First-principles data

Task: estimate the r²SCAN result for monoclinic Cu2HgO3 in C2/c.
Answer: largest local moment 0.60 Bohr magnetons, saturation magnetization 0.00 T and magnetic energy difference ΔE = E_other − E_FM (lowest-energy other order) -41 meV per magnetic atom

Task: estimate the r²SCAN result for monoclinic Y3Ga8 in C2/m (non-spin-polarized).
Answer: enthalpy of formation -0.62 eV atom⁻¹

Task: estimate the r²SCAN result for orthorhombic BaTaAg in Cmmm.
Answer: volume 30.5 Å³/atom

Q: What does r²SCAN give for orthorhombic K2TiO2S in Cmcm?
A: The crystallographic density D_x is 2.77 g cm⁻³, the formation energy ΔE_cp relative to the most competing phases is -18 meV/atom and the atomization energy per atom is 4.87 eV atom⁻¹.